Formula	Symmetry	Case	Theory	Remark	Result
YB4	No. 127	point defect Al_B (site 1 of 3), 1 in 32	GGA-PBEsol	-	substitution energy E_sub 5.26 eV
Mg3HfNi4	P4/mmm	(110) surface, 10.9 Å film	HISS	-	density of states N(E) averaged over approximately E_F ± 0.2 eV 0.423 states/eV per atom
ordered Mo0.5W0.5Ni4	No. 10	-	r²SCAN	-	average distance from Mo to its 12 nearest neighbors 2.614 Å; average distance from W to its 12 nearest neighbors 2.611 Å
chalcopyrite ZnGeN2 (110)	-	9.6 Å film	HSE	-	electron affinity χ 3.82 eV
ordered Ta0.5Nb0.5W3 (010)	No. 44	6.7 Å film	SevenNet-l3i5 (machine-learned potential)	-	surface energy per unit area 3.02 J m-2
CuTiO3	P-1	neutral Ti-on-Cu antisite, 30-atom cell	mBEEF	-	calculated energy separation between the highest filled and lowest empty states 0.000 eV
Au4InSnSb2	I4/mmm	-	GGA-PBEsol	-	c11 184.1 GPa; c12 35.45 GPa; c13 48.84 GPa; c33 168.2 GPa; c44 -2.47 GPa
ScGa3Al3N7	No. 8	point defect C_N (site 3 of 7), 1 in 21	GGA-PBEsol	-	calculated maximum gap around the Fermi energy 2.134 eV; calculated energy separation between the highest filled and lowest empty states 0.178 eV
Fe4Co3	No. 139	-	GGA-PBEsol	-	c13 175.0 GPa; c33 297.4 GPa; c44 141.9 GPa; largest local magnetic moment (spin contribution) 2.733 μB; ν_H 0.300; polycrystalline longitudinal elastic wave velocity v_l 6.380 km s⁻¹
CrB-type SrGe	Cmcm	-	LDA	-	density of states N(E) averaged over approximately E_F ± 0.2 eV 0.399 states/eV per atom; mean magnitude of the group velocity on the Fermi surface 4.230 10⁵ m/s
MoMn2Ga (110)	No. 123	4.2 Å film	TM	doubtful	calculated VBM–CBM gap 0.00 eV
Ti6Al2P	No. 189	-	GGA-PBEsol	-	density of states N(E) averaged over approximately E_F ± 0.4 eV 0.939 states/eV per atom
MgNbOsGa	No. 216	-	GGA-PBEsol	-	lowest zone-centre optic mode frequency (negative when imaginary) 161.0 cm-1
Zr3Mn3Ge2Si (10-10)	No. 189	22.7 Å film	GGA-PBEsol	-	average nearest-neighbor distance 2.544 Å; separation of the film's two opposite outermost atomic planes 21.36 Å; shortest interatomic distance 2.382 Å
La2Pt3Zn4In	No. 115	neutral point defect La_i, 30-atom cell	MS-PBEl	-	density of states N(E) averaged over approximately E_F ± 0.4 eV 0.540 states/eV per atom
Ca4RhPd3	P4/mmm	neutral Pd vacancy (site 1 of 3), 32-atom cell	HSE	-	density of states N(E) averaged over approximately E_F ± 0.4 eV 0.292 states/eV per atom
In2Ga2SeS3	No. 42	-	r²SCAN	-	volume per atom 24.2 Å³ per atom
NbFe2In (110)	No. 225	4.3 Å film	HSE	-	magnetic moment 1.23 μB/atom
CaScCu2Ga2	No. 164	-	HSE	-	calculated VBM–CBM gap 0.00 eV
MgCd4Se2Te3	No. 8	-	r²SCAN	-	lattice parameter a 7.803 Å; b 4.505 Å; unit-cell parameter c 18.56 Å
InGaPSb (100)	No. 25	18.9 Å film	SOGGA	-	electron affinity χ 4.18 eV
Sn6S2SeTe3 (010)	No. 12	12.9 Å film	r²SCAN	-	IP 4.54 eV
Ni3Au2CuSn6	No. 164	neutral point defect V_Ni (next to 2 Au and 6 Sn), 36-atom cell, from the pure elements	r²SCAN	-	E_f 0.56 eV
Ca3Mg3In2Ga	P-62m	(10-10) surface, 13.7 Å film	HSE12	doubtful	workfunction 3.17 eV